Calculated properties

DFT (LDA) run on AsP3 (space group Pm), atomically thin sheet, 2-layer-thick film (remark: doubtful) finished: EA = 4.2 eV
DFT-HSE06 run on Lu2Te3 (space group Fddd), (001) surface, 12.6 Å film finished: EA = 3.6 eV
DFT-PBEsol run on Mg2Ta2O7 (space group P-1), (010) surface, 15.4 Å film finished: EA = 2.8 eV
DFT-HSE06 run on germanium(II) oxide, Al on the Ge site in a sheet, 25% Al doping (remark: doubtful) finished: EA = 2.9 eV
DFT (LDA) run on LaO2 (010) (space group C2/m), 8.2 Å thick film finished: EA = 1.3 eV
HSE03 run on SbBO3 (space group P-1), atomically thin sheet, 1-layer slab finished: EA = 2.2 eV
DFT-HSE06 run on ordered AlP0.5As0.5 (100) (space group Pmn2_1), 9.8 Å thick film finished: EA = 3.7 eV
DFT-HSE06 run on ordered SnTe0.25S1.75, neutral missing Sn atom (next to 6 S) in a sheet, supercell of 36 atoms (remark: doubtful) finished: EA = 5.2 eV
HISS run on LiYS2 (001) (space group I4_1/amd), 11.0 Å thick film finished: EA = 2.6 eV
DFT-PBEsol run on SrMgSe2 (11-20) (space group R-3m), 10.3 Å thick film finished: EA = 2.8 eV
DFT-r2SCAN run on Rb3CrH6 (110) (space group Fm-3m), 12.3 Å thick film finished: EA = 1.2 eV
HSE12s run on RbCrVCl6 (11-20) (space group P312), 6.2 Å thick film finished: EA = 4.4 eV
DFT-HSE06 run on ordered MgSe0.5Te0.5 (11-20) (space group R3m), 19.7 Å thick film finished: EA = 3.3 eV
DFT-r2SCAN run on lithium aluminum diselenide (110) (space group I-42d), 4.1 Å thick film finished: EA = 2.8 eV
DFT-r2SCAN run on BaCuSF, (100) film, about 8 Å thick, with Cl for the outermost F finished: EA = 2.7 eV
DFT-HSE06 run on MgZn3O4, (100) film, about 11 Å thick, with Cu for the outermost Zn (remark: doubtful) finished: EA = 4.4 eV
DFT-HSE06 run on copper germanium sulphide (100) (space group Imm2), 7.5 Å thick film finished: EA = 4.8 eV
DFT-PBEsol run on strontium metavanadate (001) (space group C2/c), 8.4 Å thick film finished: EA = 3.9 eV
SG4 run on FrLuS2, (11-20) film, about 8 Å thick (on the ordered crystal's own axes) finished: EA = 1.7 eV
PBEsol+D3(BJ)+SOC run on Sr2SeBr2 (space group R-3m), atomically thin sheet, 3-layer-thick film finished: EA = 3.3 eV
BEEF-vdW run on Zn2SiO4 (space group I-42m), (101) surface, 4.0 Å film finished: EA = 4.5 eV
DFT-HSE06 run on CaPdBN (space group P4/nmm), (100) surface, 9.3 Å film finished: EA = 2.8 eV
HSEsol run on In2AlNAs2 (11-20) (space group P3m1), 7.9 Å thick film finished: EA = 4.4 eV
DFT (LDA) run on ilmenite-type zinc metagermanate (10-11), 12.4 Å thick film finished: EA = 5.3 eV
DFT (LDA) run on KMg2Cd2As3 (11-20) (space group R-3m), 6.6 Å thick film finished: EA = 4.0 eV
DFT (LDA) run on InGa4NAs4 (11-20) (space group R3m), 5.9 Å thick film finished: EA = 4.6 eV
optB86b-vdW run on tin(II) sulfide (001) (space group P4/nmm), 17.2 Å thick film finished: EA = 3.6 eV [lab value: SnS (Pnma): electron affinity 3.65 eV (single crystal, 300 K, XPS and IPES)]
vdW-DF3-opt1 run on In2PbF4 (space group I4/mmm), atomically thin sheet, 1-layer slab finished: EA = 2.6 eV
DFT-PBEsol run on ordered Mg0.5Cd0.5S0.5Te0.5 (11-20) (space group R3m), 10.8 Å thick film finished: EA = 3.9 eV
TASK run on silver metaborate (001) (space group C2/c), 11.4 Å thick film finished: EA = 3.3 eV
r²SCAN+D3(BJ) run on sodium monouranate (100) (space group Pbam), 14.2 Å thick film finished: EA = 4.1 eV
DFT (LDA) run on zirconium trisulphide, atomically thin sheet finished: EA = 5.2 eV